Computed values

Al(OH)2At·2H2O (C2/c) | r2SCAN+rVV10 | c_V(298 K): 0.541 J g⁻¹ K⁻¹
Ca2Zn2P3 (C2/m) | r2SCAN+SOC (remark: The undoped crystal's own electrons and holes change the coefficient by 10 μV/K or more up to 10¹⁸ per cm³ at 600 K and up to 10¹⁹ at 900 K, and the second set's often at heavier doping and lower temperature too. Those values hang on the gap, and on giving electrons and holes the same relaxation time. r2SCAN usually makes a gap too narrow. HSE06 gives these bands a gap of 0.98 eV) | thermopower S at 300 K (undoped, direction of third-highest electrical conductivity): -372 uV/K | thermopower S at 600 K (undoped, direction of third-highest electrical conductivity): -256 uV/K | thermopower S at 900 K (undoped, direction of third-highest electrical conductivity): -202 uV/K
sodium neodymium iridium oxide NaNd2IrO6 (P2_1/c) | r2SCAN (remark: 4f levels left out) | energy above the ground-state hull: 0.0 meV/atom | ρ: 7.69 g cm⁻³ | total mag. moment w/o 4f contribution: 0.00 μB per formula unit
B2 RhAl (Pm-3m) | r2SCAN | temperature coefficient of resistance (TCR) at 300 K: 0.39 % per K | 77 K resistivity: 0.48 μΩ-cm | 8 nm wire resistivity at 300 K along the best of three axes: 36 μΩ-cm | current-weighted MFP at 300 K: 59 nm | Drude relaxation time at 300 K: 47 fs | Wiedemann–Franz electronic thermal conductivity at 300 K: 170 W m⁻¹ K⁻¹
GeSiSe3 (P-31m), 300 K | r2SCAN+rVV10 | phonon frequency below which 50% of the heat is carried for a grain size of 100 nm: 43 1/cm | phonon frequency below which 90% of the heat is carried for a grain size of 100 nm: 96 1/cm
AgPO3 (P2_1/c) | r2SCAN | highest infrared-active longitudinal optical mode frequency: 1269 1/cm
Ba4TeSeS2 (P2/m), 300 K | r2SCAN+rVV10 | median mean free path of heat-carrying phonons: 37 nm | median v_g of heat-carrying phonons: 1.8 km/s | median phonon lifetime (heat-carrying modes): 20 ps
half-Heusler ScAuSn (F-43m) | r2SCAN+SOC (remark: The undoped crystal's own electrons and holes change the coefficient by 10 μV/K or more up to 10¹⁹ per cm³ at 300 K, up to 10²⁰ at 600 K and up to 10²⁰ at 900 K, and the second set's often at heavier doping and lower temperature too. Those values, of which some even have their sign reversed, hang on the gap, and on giving electrons and holes the same relaxation time. r2SCAN usually makes a gap too narrow. HSE06 gives these bands a gap of 0.17 eV) | electrical conductivity per relaxation time σ/τ of the undoped material at 300 K: 0.55 ×10¹⁸ per Ω m s | electrical conductivity per relaxation time σ/τ of the undoped material at 600 K: 3.4 ×10¹⁸ per Ω m s | electrical conductivity per relaxation time σ/τ of the undoped material at 900 K: 8.0 ×10¹⁸ per Ω m s
KBe2B3O7 (C2/c), holes | r2SCAN+SOC | S at carrier concentration 1e+18 cm⁻³ and T = 600 K: 797 uV/K | S at carrier concentration 1e+19 cm⁻³ and T = 600 K: 599 uV/K | S at carrier concentration 1e+20 cm⁻³ and T = 600 K: 401 uV/K | S at carrier concentration 1e+21 cm⁻³ and T = 600 K: 206 uV/K
cesium tin arsenide Cs2SnAs2 (Ibam), electrons | r2SCAN+SOC | S at carrier concentration 1e+18 cm⁻³ and T = 600 K: -738 uV/K | S at carrier concentration 1e+19 cm⁻³ and T = 600 K: -540 uV/K | S at carrier concentration 1e+20 cm⁻³ and T = 600 K: -342 uV/K | S at carrier concentration 1e+21 cm⁻³ and T = 600 K: -145 uV/K
lithium cobalt oxide LiCo2O4 (P2/m) | r2SCAN+U | average on-site IFC (Li): 40 N/m | average on-site IFC (Co): 537 N/m | average on-site IFC (O): 256 N/m
In3VO7 (Cmcm) | r2SCAN+SOC | S_undoped(900 K) with DOS scattering: -674 uV/K
Na2SiO3 (Cmc2_1) | r2SCAN | frequency of the most intense Raman mode: 970 1/cm | area percentage of the strongest Raman peak: 39 | scattering efficiency of the most intense Raman band: 19 ×10⁻⁹ per cm per sr | spectrally integrated Raman efficiency (all bands): 48 ×10⁻⁹ per cm per sr | average electronic dielectric constant: 2.33
half-Heusler LuNiSb | HSE06+SOC | S_undoped(300 K) with DOS scattering: 477 uV/K | S_undoped(600 K) with DOS scattering: 247 uV/K | S_undoped(900 K) with DOS scattering: 172 uV/K
Ta2MoRh intermetallic (Fm-3m) | PBEsol+SOC | intraband plasma frequency Ω_p: 5.1 eV | square root of the mean-square Fermi velocity: 0.42 ×10⁶ m/s | ω_log: 14 meV | coupling-weighted RMS phonon energy: 16 meV | λ⟨(ħω)²⟩: 210 meV² | phonon energy at which the cumulative electron-phonon coupling λ(ω) reaches half its total: 13 meV
SrSi(BO3)2 (R-3), 300 K | r2SCAN | median group velocity of heat-carrying phonons along the direction of lowest thermal conductivity: 3.1 km/s | median lifetime of heat-carrying phonons along the direction of lowest thermal conductivity: 19 ps